Calculated properties

[HSE06] Fe2Ni7 in P-31m, neutral Ni-on-Fe antisite, 27-atom cell, Ni-rich (remark: doubtful: it includes the strain energy of another functional's geometry): defect formation energy = -0.60 eV
[r2SCAN+D3(BJ)] Cd2Zn3SSe4 in C2, #5, neutral selenium-on-sulfur antisite (SeS), 40-atom simulation cell, with respect to the elemental phases: defect formation energy = 0.33 eV
[LDA] Sc5Se4S in Immm, #71, neutral vacancy on the selenium sublattice (VSe) (site 2 of 2), 30-atom simulation cell, with respect to the elemental phases (remark: doubtful: it includes the strain energy of another functional's geometry): defect formation energy = 4.01 eV
[PBEsol] In2Ga3AsSb4 in Imm2, #44, neutral vacancy on the indium sublattice (VIn) (next to 2 As and 2 Sb), 30-atom simulation cell, with respect to the elemental phases: defect formation energy = 2.27 eV
[r2SCAN] K2B2Se7 in P-1, #2, neutral vacancy on the selenium sublattice (VSe) (site 3 of 4), 44-atom simulation cell, with respect to the elemental phases: defect formation energy = 0.72 eV
[r2SCAN] Mg4SnSiO8 in C2/m, #12, neutral vacancy on the oxygen sublattice (VO) (next to 3 Mg and 1 Si), 28-atom simulation cell, with respect to the elemental phases: defect formation energy = 6.78 eV
[OFR2] Sr2NbO4 in I4/mmm, #139, neutral interstitial argon atom (Ar_i), 35-atom simulation cell, with respect to the elemental phases (remark: doubtful: it includes the strain energy of another functional's geometry): defect formation energy = 2.33 eV
[PBEsol] RhCu7 in Fm-3m, neutral Cu-on-Rh antisite, 32-atom cell, Rh-rich: defect formation energy = -0.12 eV
[PET-MAD-S 1.6 (machine-learned potential)] Ag2SnGeTe4 in Fmm2, #42, neutral vacancy on the tin sublattice (VSn), 32-atom simulation cell, with respect to the elemental phases: defect formation energy = 0.94 eV
[optPBE-vdW] Ge9Si7 in Pmm2, #25, neutral vacancy on the germanium sublattice (VGe) (site 6 of 9), Ge-rich limit, 32-atom supercell (remark: doubtful: it includes the strain energy of another functional's geometry): defect formation energy = 2.11 eV
[PET-OMat-S (machine-learned potential)] tetragonal antiperovskite Li2HOCl, neutral vacancy on the lithium sublattice (VLi), 40-atom simulation cell, with respect to the elemental phases (remark: doubtful: it includes the strain energy of another functional's geometry): defect formation energy = 3.42 eV
[PBEsol] TiCoSi in P4/nmm, neutral Ti vacancy, 24-atom cell, from the pure elements: defect formation energy = 3.87 eV